{"compound": "O vacancy in the interfacial region of orthorhombic HfO2(100) on amorphous SiO2", "system": "5.0 Å into the amorphous SiO2 from interface 1, total charge 0, reaction: Si-Si + a free H atom → Si• + H-Si, or a bridge of H", "method": "r2SCAN + harmonic transition-state theory", "remark": "one path at one site in one model; an end point may not be fully relaxed; may include a change elsewhere in the stack; only H's modes are counted; no tunnelling; not checked against measurements", "H/D KIE for the reverse step at 125 °C": 4.3, "H/D KIE for the reverse step at 400 °C": 2.3}
{"compound": "gas-phase protolysis MoHCp(CO)3 + HCl → MoHCl(CO)3 + CpH", "method": "ωB97M-V//ωB97X-D3(BJ)", "remark": "this method missed its lab check on activation energies", "enthalpy of the singlet transition state relative to the separated reactants at 298 K [kJ mol⁻¹]": 152.6}
{"compound": "BN", "space_group": "F-43m", "system": "Mg on B's site next to a vacancy of N, charge -1, spin 1/2, about Cs symmetry, nucleus: N with 4 B at 1.55 to 1.57 Å, 3.85 Å from the atom with the most spin, mean of 2 alike", "method": "HSE", "site-projected net spin of p character (PAW sphere) [electrons]": 0.004}
{"compound": "amorphous gallium zinc oxide with an atomic Ga:Zn ratio of 1:1", "system": "O atom (bonded to 2 Ga and 1 Zn at 1.84 to 1.95 Å), defect-free, quenched sample 6", "method": "r2SCAN with semicore states", "remark": "such values missed their lab check; a learned potential made the glass", "NQCC C_Q for ¹⁷O [MHz]": 4.45}
{"compound": "α-cristobalite SiO2(101) with 4.9 single silanols per nm²", "system": "gain peak (mostly the O-H stretch of hydrogen-bonded OH bonded to Si) in the infrared difference spectrum (after less before, reacting groups only, field normal to the surface, 20 cm-1 line width) of the step In-O-H* + HfCl4 → In-O-HfCl3* + HCl (earlier: InMe3 binds at O-H and loses Me as CH4, then H2O replaces the grafted group's Me with OH, releasing CH4 (twice)), 1.6 nm² cell", "method": "r2SCAN+rVV10", "remark": "such values missed their lab check in r2SCAN+rVV10; the product may have lower forms", "harmonic vibrational frequency [cm-1]": 3250}
{"compound": "one Re atom on free-standing monolayer 1H-WSe2 with two neighbouring Se vacancies in the upper face", "method": "HSE06+rVV10 on r2SCAN+rVV10 geometries", "remark": "not checked against measurements; assumes that the spin changes freely; leaving the opening costs more", "activation energy for passing through the sheet from above, starting from the landing site [eV]": 1.64, "through-sheet diffusion barrier from below, starting at the landing site [eV]": 1.15}
{"compound": "reaction RhCp(CO)2* → Rh(cyclo[CCHCHCHCH])(CO)2* + H* on Rh(211)", "method": "harmonic transition-state theory on r2SCAN+rVV10//rev-vdW-DF2", "remark": "the same calculation in rev-vdW-DF2 missed its lab check on barriers; an adsorbate's ring lies on the surface, and has nearly left its metal; the barrier may be too low, as DFT didn't follow the whole path; it probably has a faster way to split; the slab's lower magnetic state isn't used", "log10(k_rev/s⁻¹) at 300 °C, per site at unit coverages": 8.4}
{"compound": "Al(hfac)I2 adsorbed on Al/Cu-terminated η2-CuAl(001) (axes b < c < a)", "system": "hfac: hexafluoroacetylacetonate", "method": "detailed balance with unit sticking on r2SCAN+rVV10//rev-vdW-DF2", "remark": "the same calculation in rev-vdW-DF2 missed its lab check on binding energies", "log10(k_des/s⁻¹) at 200 °C": -14.3, "log10(k_des/s⁻¹) at 300 °C": -8.5, "log10(k_des/s⁻¹) at 400 °C": -4.4}
{"compound": "Si2H6* → 2 SiH3* over Si-terminated tetragonal WSi2(112) bearing 12.9 O atoms/nm²", "system": "1.24 nm² cell", "method": "RPBE//rev-vdW-DF2", "remark": "not checked against measurements; the surface itself rearranges; may include a further rebuilding of the surface", "ΔEr (each adsorbed species calculated separately) [eV]": 0.43}
{"compound": "Ti", "space_group": "P63/mmc", "system": "freestanding [0001]-oriented nanowire, 1.07 nm in diameter,, 24 atoms per repeat", "method": "PBEsol on rescaled r2SCAN geometries", "remark": "functionals differ widely on its moments", "g(EF), electronic density of states per atom at the Fermi level [states/(eV atom)]": 1.02}
{"compound": "HI on Cl-precovered Ir(111) (7.8 Cl/nm²)", "system": "1.03 nm² cell", "method": "r2SCAN+rVV10//rev-vdW-DF2", "remark": "the same calculation in rev-vdW-DF2 missed its lab check on clean surfaces; the layer rearranges into a higher form than its reference, and a lower one may exist; the search may have missed a lower arrangement of the layer", "adsorption energy, with more negative values meaning stronger binding [eV]": -0.51}
{"compound": "(0001)-oriented wurtzite Ga0.67Sc0.33N between shorted (110)-oriented tungsten electrodes", "system": "8 cation planes thick, ordered alloy with zigzag chains of the rarer cation, bcc W strained to fit the film, single domain", "method": "PBEsol on r2SCAN+rVV10 geometries", "remark": "the same calculation in HSE06 missed its lab check; an interface reacted", "Φn (P pointing away from the interface) [eV]": 0.90, "n-type SBH (polarization into the interface) [eV]": 1.53, "EF − EV at the interface that the polarisation points away from [eV]": 2.13, "hole injection barrier at the electrode to which the polarization points [eV]": 1.51}
{"compound": "amorphous phase of In-Ga-Zn-O with 4:1:1 cation stoichiometry", "system": "O atom (bonded to 3 In and 1 Ga; 2.63 Å from the defect) at an O vacancy (charge 0; the missing O was bonded to 2 In, 1 Ga and 1 Zn; nearest metals Zn at 1.7 Å, Ga at 1.7 Å, In at 2.4 Å, In at 2.4 Å and Ga at 3.3 Å)", "method": "LAK on r2SCAN geometries", "remark": "such values missed their lab check; a learned potential made the glass", "NQCC C_Q for ¹⁷O [MHz]": 2.33}
{"compound": "zinc blende BP", "system": "Br_P center, with the pure elements as reservoirs", "method": "rev-vdW-DF2 with HSE06 band edges", "remark": "not checked against measurements", "formation energy (EF = Eg/2) [eV]": 5.24, "most stable charge state with the Fermi level at midgap [e]": 1}
{"compound": "wurtzite AlN", "space_group": "P63mc", "system": "C on N's site next to a vacancy of Al, net spin 0 μB at charge 0 and 1 μB at charge -1, in a metastable form at charge 0", "method": "HSE", "remark": "one charge is never the lowest (negative U); the same atoms are lower as another defect; a lower electronic state was found", "charge-state transition level (0/−1) referenced to the VBM [eV]": 0.59, "charge-state transition level (0/−1) under the CBM [eV]": 5.00}
{"compound": "amorphous indium gallium oxide with an atomic In:Ga ratio of 1:5", "system": "108 O atoms, defect-free, quenched sample 6", "method": "r²SCAN", "remark": "not checked against measurements; a learned potential made the glass", "SD over atoms of the O 1s chemical shift (initial state) [eV]": 0.42, "minimum initial-state O 1s binding energy shift relative to the mean [eV]": -1.49, "maximum initial-state O 1s CLS (site BE minus the atoms' mean BE) [eV]": 0.89}